First-principles data

crystal & symmetry & system & functional & remark & resonance frequency for phonon scattering [THz] \\
\hline
Mg1 O1 & Fm$\bar{3}$m, no. 225 & Mg-site Pb, neutral & HSE06 (partly with r²SCAN force constants) + T-matrix & not checked against measurements & 2.9 \\
c-Si & - & substitutional Ge impurity, neutral & r²SCAN + T-matrix & not checked against measurements & 3.3 \\
3C-SiC & F$\bar{4}$3m, no. 216 & Si-site Au, neutral, 3 unpaired electrons & r²SCAN + T-matrix & not checked against measurements; leaves out scattering by the defect's spin or reorientation & 2.9 \\
wurtzite AlN & P6$_{3}$mc, no. 186 & N-site H, charge -1, 1 unpaired electron, H relaxed off the site, like an interstitial beside a vacancy & HSE06 (partly with r²SCAN force constants) + T-matrix & not checked against measurements; the defect's scattering is probably a little low; a weak resonance can come from the cell's size; leaves out scattering by the defect's spin or reorientation; the change in the bonds probably reaches beyond the atoms calculated; from a small supercell, whose images affect the defect strongly; rough, as a distortion around the defect is nearly unstable & 3.0 \\
cubic GaAs & - & interstitial Mg, charge +2 & r²SCAN + T-matrix & not checked against measurements; the defect's scattering is probably a little low; a weak resonance can come from the cell's size & 4.4 \\
C & Fd-3m & Sb on C's site, charge +1 & PBEsol (partly with r²SCAN force constants) + T-matrix & not checked against measurements; from a small supercell, whose images affect the defect strongly & 6.4 \\
β-Si3N4 & P63/m & interstitial Zn, charge +2 & HSE06 (partly with r²SCAN force constants) + T-matrix & not checked against measurements; the defect's scattering is probably a little low; a weak resonance can come from the cell's size; this method makes the pure crystal's conductivity far too high; rough, as an atom is too loosely held to be harmonic & 1.1 \\
diamond-cubic Ge & Fd-3m & Y on Ge's site, charge -1, Y relaxed off the site & PBEsol (partly with r²SCAN force constants) + T-matrix & not checked against measurements; from a small supercell, whose images affect the defect strongly; the host's gap nearly or wholly closes in this functional; rough, as an atom is too loosely held to be harmonic; rough, as it relaxed to another structure than r2SCAN's; that move may be an artifact of one k-point; rough, as its distortion may be an artifact of one k-point & 0.85 \\
BN & F-43m & Zn on B's site, charge +1, 2 unpaired electrons & PBEsol (partly with r²SCAN force constants) + T-matrix & not checked against measurements; the defect's scattering is probably a little low; a weak resonance can come from the cell's size; leaves out scattering by the defect's spin or reorientation; rough, as its spin state depends on the k-points & 6.3 \\
ZnInGaO4 & R3m & Cr on Zn's site, ordered model, charge +2, 2 unpaired electrons & HSE06 (partly with r²SCAN force constants) + T-matrix & not checked against measurements; the defect's scattering is probably a little low; a weak resonance can come from the cell's size; leaves out scattering by the defect's spin or reorientation; the real, disordered material conducts heat much less well & 2.3 \\
cubic BAs & - & B-site Mo, charge -1 & r²SCAN + T-matrix & not checked against measurements & 3.1 \\